## MoSi₂(110) surface step SiFI(a) → SiI(a) + F(a) (tetragonal phase, Mo/Si-terminated)
rev-vdW-DF2 results
remark: not checked against measurements
reaction energy relative to isolated adsorbed species, without coadsorbate interactions: 0.23 eV

## an extra Ir atom in amorphous Y2O3, charge +1, Fermi level at mid-gap, mean over cells' lowest sites
r2SCAN+rVV10 on r2SCAN geometries results
remark: not checked against measurements; a learned potential made the glass; the glass settled further in some cells
E_sol vs. bulk Ir: 1.52 eV
formation energy with μ_Ir set to the energy of an isolated Ir atom: -6.05 eV